{"compound": "TiSn2O6", "space_group": "P42/mnm, No. 136", "method": "DFT (r2SCAN)", "average sound velocity v_m [km s⁻¹]": 4.51, "maximum speed of sound in any direction [km s⁻¹]": 8.53, "speed of the slowest acoustic mode in its slowest direction [km s⁻¹]": 2.68, "polycrystalline acoustic impedance [MRayl]": 46.6, "Cahill minimum thermal conductivity κ_min at 300 K [W m-1 K-1]": 1.34}
{"compound": "anilite Cu7S4", "method": "DFT (r2SCAN)", "remark": "metallic, and in good metals electrons carry most of the heat", "average sound velocity v_m [km s⁻¹]": 1.96, "maximum speed of sound in any direction [km s⁻¹]": 4.90, "speed of the slowest acoustic mode in its slowest direction [km s⁻¹]": 1.19, "polycrystalline acoustic impedance [MRayl]": 25.5, "Cahill minimum thermal conductivity κ_min at 300 K [W m-1 K-1]": 0.67}
{"compound": "MgMn3Cr8O16", "space_group": "P-4m2, No. 115", "method": "r2SCAN+U", "average sound velocity v_m [km s⁻¹]": 4.26, "maximum speed of sound in any direction [km s⁻¹]": 7.99, "speed of the slowest acoustic mode in its slowest direction [km s⁻¹]": 3.18, "polycrystalline acoustic impedance [MRayl]": 36.6, "Cahill minimum thermal conductivity κ_min at 300 K [W m-1 K-1]": 1.35}
{"compound": "KBO2 (potassium metaborate)", "space_group": "R-3c, No. 167", "method": "DFT (r2SCAN)", "average sound velocity v_m [km s⁻¹]": 2.76, "maximum speed of sound in any direction [km s⁻¹]": 5.89, "speed of the slowest acoustic mode in its slowest direction [km s⁻¹]": 2.13, "polycrystalline acoustic impedance [MRayl]": 11.8, "Cahill minimum thermal conductivity κ_min at 300 K [W m-1 K-1]": 0.86}
{"compound": "FeV3(PO4)6", "space_group": "R3", "method": "r2SCAN+U", "average sound velocity v_m [km s⁻¹]": 4.21, "maximum speed of sound in any direction [km s⁻¹]": 6.85, "speed of the slowest acoustic mode in its slowest direction [km s⁻¹]": 3.23, "polycrystalline acoustic impedance [MRayl]": 19.1, "Cahill minimum thermal conductivity κ_min at 300 K [W m-1 K-1]": 1.20}
{"compound": "Mg2ZnSeS2", "space_group": "Cmc21, No. 36", "method": "r2SCAN+rVV10", "average sound velocity v_m [km s⁻¹]": 2.97, "maximum speed of sound in any direction [km s⁻¹]": 5.72, "speed of the slowest acoustic mode in its slowest direction [km s⁻¹]": 2.45, "polycrystalline acoustic impedance [MRayl]": 17.1, "Cahill minimum thermal conductivity κ_min at 300 K [W m-1 K-1]": 0.68}
{"compound": "wolframite-type magnesium wolframate", "method": "r2SCAN+U", "average sound velocity v_m [km s⁻¹]": 3.53, "maximum speed of sound in any direction [km s⁻¹]": 6.93, "speed of the slowest acoustic mode in its slowest direction [km s⁻¹]": 2.28, "polycrystalline acoustic impedance [MRayl]": 41.0, "Cahill minimum thermal conductivity κ_min at 300 K [W m-1 K-1]": 1.18}
{"compound": "La3BiO6", "space_group": "Cmcm", "method": "DFT (r2SCAN)", "average sound velocity v_m [km s⁻¹]": 2.52, "maximum speed of sound in any direction [km s⁻¹]": 5.83, "speed of the slowest acoustic mode in its slowest direction [km s⁻¹]": 1.68, "polycrystalline acoustic impedance [MRayl]": 28.9, "Cahill minimum thermal conductivity κ_min at 300 K [W m-1 K-1]": 0.69}
{"compound": "Tl3AsS3", "space_group": "R3m, No. 160", "method": "r2SCAN+rVV10", "average sound velocity v_m [km s⁻¹]": 1.32, "maximum speed of sound in any direction [km s⁻¹]": 2.41, "speed of the slowest acoustic mode in its slowest direction [km s⁻¹]": 1.10, "polycrystalline acoustic impedance [MRayl]": 16.6, "Cahill minimum thermal conductivity κ_min at 300 K [W m-1 K-1]": 0.29}
{"compound": "La2MgPdO6", "space_group": "P21/c, No. 14", "method": "DFT (r2SCAN)", "average sound velocity v_m [km s⁻¹]": 3.72, "maximum speed of sound in any direction [km s⁻¹]": 6.45, "speed of the slowest acoustic mode in its slowest direction [km s⁻¹]": 2.83, "polycrystalline acoustic impedance [MRayl]": 41.5, "Cahill minimum thermal conductivity κ_min at 300 K [W m-1 K-1]": 1.13}